Calculated properties

| crystal | space group | case | theory | computed electronic band gap [eV] |
|---|---|---|---|---|
| monoclinic Rb₂CAs₂ | C2/m | - | r2SCAN50 | 4.00 |
| CrFe2Ni | P4/mmm | at 2.5 GPa | LDA (VWN) | 0.00 |